- non-crystalline SiO₂ with 4.1 surface OH groups per square nanometer, reaction Ru(tmm)(CO)3 → Ru(tmm)(CO)2* + CO (Ru(tmm)(CO)3 = tricarbonyl(trimethylenemethane)ruthenium) at a full inhibitor layer of CF3COOH (bound by CF3COOH + OH* → C2O2F3* + H2O; 3.4 per nm²), slab cell with a surface area of 1.45 nm²: r²SCAN+rVV10 (remark: an unconfirmed saddle; one patch of a glass that a learned potential made; the slab has a lower form) Bader charge of the reacting O atom at the transition state -1.67 e, Bader charge of the reacting Ru atom at the transition state 0.81 e, Bader charge of the reacting C atom at the transition state 1.17 e
- amorphous Al2O3 with 7.2 OH per nm², reaction C3H9Si* + H2 → C3H10Si + H* at a full inhibitor layer of (dimethylamino)trimethylsilane (bound by SiMe3(NMe2) + H* → SiC3H9* + C2H7N; 2.7 per nm²), 1.11 nm² cell: r²SCAN+rVV10 (remark: one patch of a glass that a learned potential made; the slab has a lower form) Bader charge of the reacting O atom at the transition state -1.55 e, Bader charge of the reacting Si atom at the transition state 2.97 e
- non-crystalline HfO₂ with 6.7 surface OH groups per square nanometer, reaction Hf(NMe2)4 → HfC8H24N4(H)* (in which the surface's O-H bond parts, with what it took from the surface in brackets; Hf(NMe2)4 = tetrakis(dimethylamido)hafnium) at a full inhibitor layer of hexamethyldisilazane (bound by SiMe3(NHSiMe3) + H* → SiC3H9* + SiC3H11N; 2.5 per nm²), slab cell with a surface area of 1.19 nm²: r²SCAN+rVV10 (remark: one patch of a glass that a learned potential made) Bader charge of the reacting O atom at the transition state -1.31 e, Bader charge of the reacting H atom at the transition state 0.57 e, Bader charge of the reacting N atom at the transition state -1.22 e